Simulation summary

ordered Ba0.5Sr0.25Ca0.25S (P2/m), uniaxial [100] strain of +2.25%; sX-LDA; volume: 28 Å^3/atom
Hg4Zn2S3Se3 (P3m1), -1.5% isotropic strain within the (0001) plane; DFT (PBEsol); volume: 24 Å^3/atom